DFT results

Crystal & Space group & Method & Remark & Enthalpy of mixing ΔH$_{mix}$ from the Imm2 end members Al$_2$SSe$_2$ and Al$_2$STe$_2$ [meV atom⁻¹] \\
\hline
Al2STeSe & Cc & r2SCAN0 & doubtful: it includes the strain energy of another functional's geometry & 10.95 \\
ordered Al$_2$STe$_{0.5}$Se$_{1.5}$ & P1, triclinic & MS2 & doubtful: it includes the strain energy of another functional's geometry & 10.28 \\